Within optB86b-vdW on r2SCAN geometries, Sb diffusing by the vacancy mechanism in CTa2 (No. 164) (at a Ta lattice site with a paired Ta vacancy, rich limits bounded by the pure elements or by spontaneously forming vacancies, no competing compounds included) (remark: the same calculation in r2SCAN missed its lab check; diffusion in real samples may be far faster) is found to have an activation energy for diffusion including vacancy formation in the tantalum-rich limit of 8.43 eV and an activation energy for diffusion including vacancy formation in the carbon-rich limit of 7.43 eV.
The etch step (*O)3SiF + Cl2(g) → (*O)2SiClF + *OCl (Cl2 breaking the Si-O back bond) on α-quartz SiO2(10-10) at 7.6 vicinal silanol groups/nm² (simulation box with 1.31 nm² in-plane area) was studied in r2SCAN+rVV10 (remark: the reference surface relaxed to a lower form), where its ZPE correction to Ea (adsorbed state → TS) equals -0.05 eV, its transition-state ZPVE relative to that of the separated reactants equals -0.03 eV, its change in zero-point energy upon adsorption, before reaction equals 0.02 eV and its ZPE correction to the reaction energy (separated reactants → product) equals 0.02 eV.